Computed values

Formula	Symmetry	Functional	Result
Cu12Al3Si	P4/mmm	r2SCAN	shortest Cu–Cu bond length 2.53 Å; closest Cu–Si contact distance 2.53 Å; closest Cu–Al contact distance 2.57 Å
V2NiPd	P4/mmm	r2SCAN	interband ε2 at 0.5 eV 64; interband ε2 at 0.75 eV 54; interband ε2 at 1 eV 44; interband ε2 at 1.25 eV 32; interband ε2 at 1.5 eV 29; interband ε2 at 2 eV 28
La3MnAl3Sn2	P-62m	r2SCAN	absolute value of eQV_zz/h at the manganese nucleus 30.2 MHz; highest-frequency Mn NQR line 9.07 MHz; Vzz at the Al nucleus -1.76 ×10²¹ V/m²; EFG asymmetry (Al) 0.24; absolute value of eQV_zz/h at the aluminum nucleus 6.24 MHz; highest-frequency Al NQR line 1.85 MHz
ErRuGa₃	Pm3̄m, #221	r2SCAN	average Er Bader charge 1.52 e; average Ru Bader charge -1.01 e; average Ga Bader charge -0.17 e
CmTiO₄	P2/c, #13	r2SCAN	Cm spin moment magnitude (with SOC) 5.64 μB; unsigned on-site spin magnetic moment (O, w/ SOC) 0.10 μB; total spin magnetic moment with spin-orbit coupling 5.83 μB per formula unit
NaBaTiNbO₆	F4̄3m, #216	r2SCAN	Vzz at the Na nucleus 0.00 ×10²¹ V/m²; Vzz at the Ba nucleus 0.00 ×10²¹ V/m²; Vzz at the Ti nucleus 0.00 ×10²¹ V/m²; Vzz at the Nb nucleus 0.00 ×10²¹ V/m²; Vzz at the O nucleus 1.90 ×10²¹ V/m²; EFG asymmetry (O) 0.37
Ca₂CeO₄	Pbam, #55	r2SCAN	effective mass of electrons 26.00 m0
C₁₆H₁₉N₂Sb	P1̄, #2	r2SCAN+rVV10	Vzz at the Sb nucleus -39.5 ×10²¹ V/m²; EFG asymmetry (Sb) 0.23; absolute value of eQV_zz/h at the antimony nucleus 519 MHz; highest-frequency Sb NQR line 154 MHz